DFT results

Task: estimate the BEEF-vdW result for As(S) (site 1 of 3) in TiPt4S3Se7 in #156 (site fraction 1/9) (remark: doubtful: it includes the strain energy of another functional's geometry).
Answer: energy of substitution 0.44 eV

Task: estimate the MACE-MPA-0+D3(BJ) (machine-learned potential) result for P(Se) (site 1 of 2) in YCu2BiO2Se2 in #99 (site fraction 1/8).
Answer: energy of substitution 0.83 eV

Q: What does DFT (LDA) give for Bi(Ge) (site 1 of 2) in Ag4CdGe2S7 in #9 (site fraction 1/4) (remark: doubtful: it includes the strain energy of another functional's geometry)?
A: The energy of substitution is 1.41 eV.

Q: What does MS0 give for Cd substituting for Sn in La2Ga2Sn in P4/mbm (1 in 6) (remark: doubtful: it includes the strain energy of another functional's geometry)?
A: The energy of substitution is 0.67 eV.

Q: What does DFT-HSE06 give for Zn(Be) in BeCN2 in #122 (site fraction 1/12) (remark: doubtful: it includes the strain energy of another functional's geometry)?
A: The energy of substitution is 1.58 eV.

Q: What does DFT-HSE06 give for Cd(Sn) (site 5 of 5) in Y2Rh3Sn5 in #4 (site fraction 1/20)?
A: The energy of substitution is 1.19 eV.

Q: What does BEEF-vdW give for Hg(Al) in fluorite-type platinum dialuminide (site fraction 1/16)?
A: The energy of substitution is 1.98 eV.

Task: estimate the BEEF-vdW result for Sr(V) in D022 vanadium trialuminide (site fraction 1/9) (remark: doubtful: it includes the strain energy of another functional's geometry).
Answer: energy of substitution 3.72 eV

Q: What does optB86b-vdW give for In(Zn) in Ni4Cu3Zn in #139 (site fraction 1/4) (remark: doubtful: it includes the strain energy of another functional's geometry)?
A: The energy of substitution is 0.10 eV.

Q: What does MACE-MPA-0 (machine-learned potential) give for Ge substituting for Sn (next to 4 S and 2 Se) in Pb2Sn2S3Se in Pm (1 in 8)?
A: The energy of substitution is 0.47 eV.

Q: What does r2SCAN+rVV10 give for Te substituting for Mg (4-fold site) in Mg2Mo3O8 in P63mc (1 in 4) (remark: doubtful: it includes the strain energy of another functional's geometry)?
A: The energy of substitution is 8.37 eV.

Q: What does DFT (LDA) give for Zn(Li) in LiPbBr3 in #11 (site fraction 1/6) (remark: doubtful: it includes the strain energy of another functional's geometry)?
A: The energy of substitution is 3.53 eV.

Q: What does DFT-PBEsol give for Hg(In) (site 1 of 2) in monoclinic indium vanadate in #12 (site fraction 1/4)?
A: The energy of substitution is 4.67 eV.

Q: What does DFT (LDA) give for Te substituting for Br in LiBr in P42/mnm (1 in 16) (remark: doubtful: it includes the strain energy of another functional's geometry)?
A: The energy of substitution is 3.67 eV.

Task: estimate the DFT-HSE06 result for Pb(Mg) in Mg2WRh3 in #123 (site fraction 1/8).
Answer: energy of substitution 0.37 eV

Q: What does DFT-PBEsol give for Ni(Ta) in WC-type tantalum nitride (site fraction 1/18)?
A: The energy of substitution is 3.50 eV.

Q: What does SG4 give for Pb substituting for Al (site 1 of 2) in Al4Zr2C5 in C2/m (1 in 12)?
A: The energy of substitution is 3.63 eV.

Q: What does TM give for Mn(Sb) (6-fold site) in Sb4Te3 in #166 (site fraction 1/28) (remark: doubtful: it includes the strain energy of another functional's geometry)?
A: The energy of substitution is -0.17 eV.

Q: What does DFT-r2SCAN give for Cd(Sb) in Pd7SnSb2 in #69 (site fraction 1/6)?
A: The energy of substitution is 0.58 eV.

Task: estimate the OFR2 result for Ta(Ti) (11-fold site) in Ti2As in #157 (site fraction 1/18) (remark: doubtful: it includes the strain energy of another functional's geometry).
Answer: energy of substitution 0.85 eV

Task: estimate the DFT-HSE06 result for La(Sr) in Sr2Pt3Sn in #166 (site fraction 1/8).
Answer: energy of substitution -0.60 eV

Q: What does r2SCAN+D3(BJ) give for As substituting for Se (site 4 of 5) in Hf4S2Se5Te in Pm (1 in 20)?
A: The energy of substitution is 2.29 eV.

Task: estimate the SevenNet-0 (machine-learned potential) result for C(N) in Al2NP in #115 (site fraction 1/8).
Answer: energy of substitution 1.79 eV

Q: What does DFT-HSE06 give for Si(Sb) (site 2 of 3) in In5As2Sb3 in #8 (site fraction 1/9) (remark: doubtful)?
A: The energy of substitution is 1.48 eV.